First-principles data

Within DFT (PBEsol), ZrMnZnCu3 (space group R3m) is found to have an alloy formation enthalpy from the F-43m parent compounds ZrMnZn4 and ZrMnCu4 of -19.77 meV atom⁻¹.

Within DFT (PBEsol), ZrMnZn2Cu2 (space group #44) is found to have an alloy formation enthalpy from the F-43m parent compounds ZrMnZn4 and ZrMnCu4 of -31.13 meV atom⁻¹, a Hill shear modulus of 68.63 GPa, a Young's modulus (Voigt–Reuss–Hill average) of 176.1 GPa, an ω_max(Γ) of the simulation cell of 335.6 cm⁻¹, a Hill-averaged Poisson ratio of 0.283 and a longitudinal acoustic velocity (polycrystalline average) of 5.312 km s⁻¹.